Calculated properties

When Hf-site W (W_{Hf}) in cubic HfZrV₄ (No. 216) (1 of 4 replaced) is calculated with WC, the density of states within about 0.4 eV of the Fermi level is 1.734 states/eV per atom. We ran r2SCAN on In-site Al (Al_{In}) in hexagonal Ti₄AuInC₂ (No. 187) (1 of 4 replaced) and found that its density of states within about 0.4 eV of the Fermi level is 0.555 states/eV per atom. When a neutral missing Sn atom (V_{Sn}) (site 2 of 4) in trigonal Sn₄Ge₁₁Si (No. 156) (48-atom supercell) is calculated with HSE06, the density of states within about 0.4 eV of the Fermi level is 0.124 states/eV per atom. We ran MS-B86bl on tetragonal Ag₈Sn (No. 139) (remark: doubtful) and found that its density of states within about 0.4 eV of the Fermi level is 0.263 states/eV per atom. When trigonal Si₄CGe₃ (No. 156) is calculated with HSE06, the density of states within about 0.4 eV of the Fermi level is 0.078 states/eV per atom. We ran r2SCAN+SOC on As-site P (P_{As}) in tetragonal ScAsTe (No. 129) (1 of 8 replaced) and found that its density of states within about 0.4 eV of the Fermi level is 0.308 states/eV per atom. When P-site Se (Se_{P}) (5-fold site) in tetragonal La₂Ir₂Pt₂P₃ (No. 119) (1 of 12 replaced) is calculated with r2SCAN+SOC, the density of states within about 0.4 eV of the Fermi level is 0.358 states/eV per atom. When tetragonal ZrIr₂Cu (No. 123) is calculated with r2SCAN, the density of states within about 0.4 eV of the Fermi level is 0.689 states/eV per atom. We ran r2SCAN on P-site S (S_{P}) in skutterudite rhodium triphosphide (1 of 24 replaced) and found that its density of states within about 0.4 eV of the Fermi level is 0.254 states/eV per atom. When Ta-site vanadium in monoclinic Ta₂PdS₆ (No. 12) (25% V-doped) is calculated with rev-vdW-DF2, the density of states within about 0.4 eV of the Fermi level is 0.174 states/eV per atom. We ran optB88-vdW on Ti substituting for Ni in B2 NiAl (Pm-3m) (1 in 16) and found that its density of states within about 0.4 eV of the Fermi level is 0.536 states/eV per atom, its spin polarisation near the Fermi level is -1.98 %, its net spin moment of the cell is 1.443 μB and its largest spin moment on one atom is 0.782 μB. We ran LDA on Pt substituting for Cu in TiNiCuZn (F-43m) (1 in 8) and found that its density of states within about 0.4 eV of the Fermi level is 0.680 states/eV per atom. We ran PBEsol on Sc-site Hf (Hf_{Sc}) (8-fold site) in rhombohedral Sc₄Pt₂PdAg (No. 166) (1 of 16 replaced) and found that its density of states within about 0.4 eV of the Fermi level is 0.729 states/eV per atom. We ran r2SCAN+D3(BJ) on tetragonal MgVPd₁₄ (No. 123) and found that its density of states within about 0.4 eV of the Fermi level is 1.125 states/eV per atom, its spin polarisation near the Fermi level is 20.27 % and its largest spin moment on one atom is 1.698 μB. When a neutral missing Zn atom (V_{Zn}) (next to 3 Si) in hexagonal Ca₂Zn₂SiGe (No. 187) (24-atom supercell) is calculated with rMS-RPBEl, the density of states within about 0.4 eV of the Fermi level is 0.242 states/eV per atom. When Mg substituting for V in V2GaC (P63/mmc) (1 in 16) is calculated with r2SCAN, the density of states within about 0.4 eV of the Fermi level is 0.537 states/eV per atom. When Mn-site In (In_{Mn}) in Heusler Co₂MnGa (No. 225) (1 of 8 replaced) is calculated with r2SCAN, the density of states within about 0.4 eV of the Fermi level is 0.792 states/eV per atom, the spin polarisation near the Fermi level is -4.60 %, the net spin moment of the cell is 34.12 μB and the largest spin moment on one atom is 3.163 μB. We ran r2SCAN on a neutral missing N atom (V_{N}) (next to 4 Cr, 1 Ti and 1 Zr) in tetragonal CrTiZrN₃ (No. 107) (30-atom supercell) (remark: doubtful) and found that its density of states within about 0.4 eV of the Fermi level is 0.355 states/eV per atom, its spin polarisation near the Fermi level is -17.96 %, its net spin moment of the cell is 11.92 μB and its largest spin moment on one atom is 2.623 μB. We ran r2SCAN-L on Si-site Ge (Ge_{Si}) (10-fold site) in rhombohedral Co₂AuSi₄ (No. 166) (1 of 16 replaced) and found that its density of states within about 0.4 eV of the Fermi level is 0.404 states/eV per atom. We ran r2SCAN on tetragonal VIr₂Zn (No. 123) and found that its density of states within about 0.4 eV of the Fermi level is 0.689 states/eV per atom. We ran WC on a neutral Mg vacancy in BaMgCu (P4/nmm) (24-atom cell) (remark: doubtful: it relaxed to a cell whose proportions differ from the given one's by over 8%) and found that its density of states within about 0.4 eV of the Fermi level is 0.710 states/eV per atom. When tetragonal Sr₃BiS₄ (No. 139) is calculated with r2SCAN, the density of states within about 0.4 eV of the Fermi level is 0.143 states/eV per atom. We ran HSE06 on neutral C at an interstitial site (Cᵢ) in rhombohedral Mg₄Au₃Bi (No. 166) (32-atom supercell) and found that its density of states within about 0.4 eV of the Fermi level is 0.223 states/eV per atom. When a neutral missing Ga atom (V_{Ga}) (site 3 of 4) in monoclinic YCu₄Ga₈ (No. 12) (26-atom supercell) is calculated with optPBE-vdW, the density of states within about 0.4 eV of the Fermi level is 0.304 states/eV per atom.